Computed values

Task: estimate the vdW-DF3-opt2 result for Re substituting for W in TiW3 intermetallic (R-3m) (sublattice concentration 1/24).
Answer: DOS within ~0.4 eV of EF 0.794 states/eV per atom

Task: estimate the r2SCAN+SOC result for Ir7Zn intermetallic (Fm-3m) (remark: doubtful).
Answer: DOS within ~0.4 eV of EF 0.803 states/eV per atom

Q: What does HSE06 give for Ag substituting for Al in Heusler AlRu2Nb (sublattice concentration 1/8)?
A: The DOS within ~0.4 eV of EF is 0.274 states/eV per atom.

Task: estimate the BEEF-vdW result for a neutral Hf-on-Zr antisite (next to 6 Bi, 2 Hf and 2 Zr) in HfZr3Bi4 (Pmmn) (32-atom cell).
Answer: DOS within ~0.4 eV of EF 0.609 states/eV per atom

Q: What does rVV10 give for a neutral Ta-on-Nb antisite defect in TaNb2WS8 (tantalum niobium tungsten sulfide) (Imm2) (24-atom supercell) (remark: doubtful: the cells may differ in a second way, such as a distortion that only some of them made, so their differences needn't come from the stated change)?
A: The DOS within ~0.4 eV of EF is 0.568 states/eV per atom.

Q: What does PBEsol give for a neutral missing Yb atom in YbMn2Ge2 (ytterbium manganese germanide) (I4/mmm) (25-atom supercell) (remark: doubtful: the average over energy may be far from the value at the Fermi level itself, and can even change the other way)?
A: The DOS within ~0.4 eV of EF is 2.255 states/eV per atom and the spin polarization near the Fermi level is -12.05 %.

Task: estimate the r2SCAN+SOC result for vanadium substituting for Ti in TiRh4Zn2Al intermetallic (P4/mmm) (sublattice concentration 1/4).
Answer: DOS within ~0.4 eV of EF 0.242 states/eV per atom

Q: What does PBEsol give for Pd3Ti3Si2Ge (P-6)?
A: The DOS within ~0.4 eV of EF is 0.637 states/eV per atom and the energy relative to the composition-weighted average of TiPdGe and TiPdSi in their P-62m forms is -7.19 meV atom⁻¹.

Task: estimate the r2SCAN+SOC result for Al substituting for Ge in YGe (Pnma) (1 in 16).
Answer: DOS within ~0.4 eV of EF 0.459 states/eV per atom

Q: What does rVV10 give for VSn4Se10 (vanadium tin selenide) (C2/m)?
A: The DOS within ~0.4 eV of EF is 0.458 states/eV per atom, the spin polarization near the Fermi level is 33.47 % and the largest atomic spin magnetic moment is 1.237 μ_B.

Q: What does r2SCAN give for Sn substituting for Bi (9-fold site) in Sr2Bi3 (C2/m) (1 in 15)?
A: The DOS within ~0.4 eV of EF is 0.383 states/eV per atom.

Q: What does PBEsol give for a neutral vanadium-on-Ta antisite defect (site 3 of 5) in Ta5VC3 (tantalum vanadium carbide) (P3m1) (36-atom supercell)?
A: The DOS within ~0.4 eV of EF is 0.380 states/eV per atom.